formula & symmetry & case & theory & remark & result \\
\hline
CuGaGeS$_{4}$ & #82 & - & HSE06 & - & calculated least direct gap 2.76 eV; calculated band gap with spin-orbit coupling 2.75 eV \\
Mg$_{7}$Hg$_{8}$ZnO$_{16}$ (magnesium mercury zinc oxide) & #12 & - & r2SCANh & - & calculated band gap 3.0 eV \\
Zr2ZnN & Cmcm & face: (0 1 0), rich: N & PBEsol & - & surface energy of the lowest termination of (010) at the N-rich limit 1.71 J/m²; work function of the lowest termination of (010) at the N-rich limit 4.70 eV \\
Be5Te3Se2 & C2 & (30-2) surface & r2SCAN+rVV10 & - & surface energy 0.6 J/m² \\
PtAg$_{5}$ intermetallic & #189 & (0001) surface & r2SCAN & on the PtAg2 side of (0001), next to Ag and Pt & energy of H2S's fragments side by side in r2SCAN -0.78 eV \\
La$_{2}$Sb (lanthanum antimonide) & #139 & (110) surface & r2SCAN & - & surface energy 0.8 J/m² \\
Pd14Ru2OTe16 & Amm2 & no spin & r2SCAN & - & volume 21 Å³ per atom \\
zircon-type LuPO4 & I41/amd & (310) surface & r2SCAN & - & surface energy 1.0 J/m² \\
CuNbO$_{3}$F & #2 & (010) surface & r2SCAN+U & - & ionization potential 7.8 eV \\
Cu2InAlS4 & I-4 & - & r2SCAN+rVV10 & - & net moment 0.0 μB per atom \\
NaCo3O6 & C2/m & - & r2SCAN & - & density 4.37 g/cm³; energy above competing phases 10 meV/atom; cohesive energy 4.58 eV/atom \\
cubic LaAlO$_{3}$ & - & - & HSE06 & - & net moment 0.0 μB per atom \\
BaPd$_{2}$In$_{3}$ intermetallic & #63 & neutral indium vacancy defect (Vac$_{\mathrm{In}}$), In-rich regime & r2SCAN & - & defect formation energy 1.4 eV \\
ZrTiPd intermetallic & #129 & - & r2SCAN+rVV10 & - & volume 18 Å³ per atom \\
KUBr$_{6}$ (potassium uranium bromide) & #148 & - & HSE06 & - & calculated band gap 2.9 eV \\
MnRu$_{4}$Ga$_{3}$ intermetallic & #139 & face: (1 0 0) & r2SCAN, with faces that a learned potential relaxed and DFT didn't & - & formation energy of a 5 nm particle, from slabs that a learned potential relaxed and DFT didn't -0.070 eV per atom \\